When orthorhombic Cd4ZnS4Te (space group Imm2, No. 44) is calculated with DFT-PBEsol, the electron band mass is 0.09 m₀. When monoclinic C12H8AuN5O3 (space group C2, No. 5) ((001)-plane biaxial strain: +1.5%, cell clamped out of plane) is calculated with rVV10, the electron band mass is 3.48 m₀. We ran DFT-PBEsol on rhombohedral Ga5Al3As8 (space group R3m, No. 160) (+0.5% strain applied along the [11-20] axis) and found that its electron band mass is 0.05 m₀. We ran DFT-PBEsol on Ca4MgCdP2As2 (space group Cm) (+1% biaxial strain in the (001) plane, other dimensions held) and found that its electron band mass is 0.35 m₀.